Simulation summary

| Formula | Symmetry | System | Theory | Remark | Result |
|---|---|---|---|---|---|
| V<sub>4</sub>Al<sub>3</sub> | No. 139 | - | GGA-PBEsol | - | heat of formation -0.20 eV/atom |
| Sc<sub>3</sub>Ru<sub>3</sub>Ge<sub>2</sub>Si | No. 189 | neutral Si-on-Ru antisite defect (SiRu), 27-atom cell, from the pure elements | SevenNet-0 (machine-learned potential) | - | formation energy 0.89 eV |
| WMoSeTe<sub>3</sub> | No. 31 | isolated sheet, 1 layer | SCAN | doubtful | ionization potential 5.16 eV |
| TiGeO<sub>4</sub> | No. 12 | - | GGA-PBEsol | - | heat of formation -2.40 eV/atom |
| Mg<sub>2</sub>Cd<sub>4</sub>S<sub>3</sub>Se<sub>3</sub> | No. 10 | neutral interstitial F atom (F<sub>i</sub>), 24-atom cell | r²SCAN | - | total spin magnetic moment of the cell 1 μ_B; maximum spin magnetic moment on a single atom 0.293 μ_B |
| RhCoPt<sub>2</sub> (10-10) | No. 166 | 7.8 Å film | LDA | - | density of states N(E) averaged over approximately E<sub>F</sub> ± 0.2 eV 1.567 states/eV per atom; spin polarization near the Fermi level -13.62 %; maximum spin magnetic moment on a single atom 1.951 μ_B |
| Y4InSe3 | I4/mmm | (100) surface, 8.7 Å film | HSE | doubtful: it includes the strain energy of another functional's geometry | E<sub>surf</sub> 0.62 J m⁻² |
| SrRuP | No. 129 | - | r²SCAN | - | heat of formation -0.96 eV/atom |